Relaxed structures from a DFT study of Cu on Zn's site next to Si on Zn's site in ZnO (P63mc)

They can include metastable forms, forms that only their symmetry keeps from distorting, and reference structures, such as a clean host or a free molecule. Many lattices were held, and may come from another functional. Learned potentials proposed many of the starting structures, and made any amorphous part.

A supercell with the defect (1 Cu, 70 O, 1 Si and 68 Zn atoms, charge +2, net moment 1 μB), relaxed in HSE06:
140
Lattice="0 11.2078 -5.2115 8.0885 -8.4059 -5.2115 -8.0885 -8.4059 -5.2115" pbc="T T T"
O 0.011 -3.744 -13.669
O 0.04 -9.294 -13.628
Zn -3.243 -1.857 -13.093
Zn -0.007 -7.42 -12.985
Zn -1.608 -4.66 -13.035
Zn 1.624 -4.667 -13.03
Zn 0.015 -1.877 -13.043
Zn 3.23 -1.871 -13.046
O 0.015 -13.085 -11.055
O 1.645 -10.26 -11.101
O 3.239 -7.491 -11.093
O 1.619 -4.677 -11.056
O -1.635 -4.631 -11.051
O -0.04 -1.875 -11.058
O 3.212 -1.879 -11.065
O -1.621 0.93 -11.065
O -1.601 -10.273 -11.031
O -3.226 -7.471 -11.046
O 0.003 -7.452 -11.029
O -3.449 -1.713 -10.952
O -4.852 0.621 -10.959
O 1.609 0.924 -11.049
O 4.844 0.927 -11.05
Zn 0.019 -14.958 -10.438
Zn -1.6 -12.15 -10.418
Zn 1.624 -12.133 -10.433
Zn 0.022 -9.328 -10.428
Zn -1.621 -6.519 -10.417
Zn 1.635 -6.537 -10.411
Zn -3.252 -3.775 -10.414
Zn 0.012 -3.742 -10.415
Zn 3.235 -3.74 -10.418
Si -4.836 -0.956 -10.43
Zn -1.58 -0.897 -10.408
Zn 1.603 -0.944 -10.426
Zn 4.809 -0.94 -10.438
Zn -6.528 1.819 -10.411
Zn -3.193 1.86 -10.414
Zn 0.011 1.877 -10.425
Zn 3.224 1.862 -10.421
Zn 6.435 1.882 -10.419
O -4.836 -0.94 -8.762
O 1.615 -12.134 -8.46
O 0.011 -9.335 -8.455
O -4.86 -6.543 -8.454
O -6.459 -3.72 -8.464
O -3.246 -3.726 -8.459
O 6.487 -3.71 -8.456
O -1.62 -0.928 -8.452
O 4.87 -0.936 -8.456
O -3.238 1.846 -8.462
O -6.46 1.85 -8.46
O -1.628 4.65 -8.469
O -4.853 4.662 -8.455
O -1.623 -12.149 -8.42
O -3.247 -9.355 -8.416
O 3.235 -9.33 -8.439
O -1.624 -6.535 -8.44
O 1.629 -6.536 -8.442
O 4.854 -6.533 -8.446
O -0.002 -3.734 -8.441
O 3.244 -3.73 -8.439
O 1.617 -0.938 -8.447
O 0 1.87 -8.445
O 3.235 1.862 -8.44
O 6.471 1.876 -8.442
O 1.618 4.69 -8.415
O 4.854 4.688 -8.418
Zn -4.854 -10.295 -7.884
Zn -1.635 6.524 -7.887
Zn -1.595 -10.266 -7.838
Zn 1.622 -10.273 -7.812
Zn 4.847 -10.275 -7.815
Zn -3.24 -7.469 -7.831
Zn 0.008 -7.465 -7.823
Zn 3.241 -7.464 -7.793
Zn -4.857 -4.688 -7.818
Zn -1.611 -4.672 -7.813
Zn 1.624 -4.668 -7.818
Zn 4.866 -4.663 -7.822
Zn -6.481 -1.884 -7.837
Zn -3.184 -1.891 -7.824
Zn 0.014 -1.872 -7.805
Zn 3.24 -1.861 -7.815
Zn 6.462 -1.863 -7.783
Zn -1.602 0.942 -7.801
Zn 1.616 0.928 -7.815
Zn 4.853 0.932 -7.816
Zn -4.848 0.972 -7.824
Zn -3.24 3.735 -7.822
Zn -0.006 3.739 -7.831
Zn 3.233 3.724 -7.836
Zn 1.626 6.548 -7.832
O -3.253 -1.853 -5.882
O -1.636 6.543 -5.908
O -6.458 -7.554 -5.842
O -3.267 -7.522 -5.848
O -0.004 -7.47 -5.84
O 3.236 -7.47 -5.813
O 6.479 -7.476 -5.84
O -4.861 -4.687 -5.85
O -1.633 -4.675 -5.837
O 1.615 -4.672 -5.836
O 4.869 -4.668 -5.835
O -0.01 -1.871 -5.827
O 3.236 -1.856 -5.826
O -1.615 0.944 -5.833
O 1.609 0.931 -5.831
O -3.233 3.734 -5.845
O 3.242 3.738 -5.85
O 0.024 3.783 -5.843
O 1.944 6.632 -5.768
O -0.031 9.269 -5.815
Zn 3.237 -3.738 -5.252
Zn -4.866 -6.552 -5.215
Zn -1.637 -6.553 -5.237
Zn 1.611 -6.535 -5.203
Zn 4.86 -6.537 -5.211
Zn -3.252 -3.731 -5.229
Zn -0.004 -3.746 -5.218
Zn -4.85 -0.929 -5.185
Zn -1.624 -0.927 -5.21
Zn 1.607 -0.936 -5.2
Zn 4.861 -0.931 -5.205
Zn -3.239 1.867 -5.207
Zn 0.003 1.89 -5.216
Zn 3.234 1.853 -5.224
Zn -1.624 4.669 -5.222
Zn 1.644 4.659 -5.214
Cu -0.286 7.549 -5.07
O -3.248 -3.728 -3.256
O 0.013 -3.758 -3.223
O 3.236 -3.741 -3.247
O 1.612 -0.962 -3.189
O -1.619 -0.939 -3.231
O 0.005 1.874 -3.235
Zn -0.027 -1.897 -2.608
Zn -1.618 0.936 -2.614
Zn 1.612 0.928 -2.617
Zn 0.001 3.738 -2.611
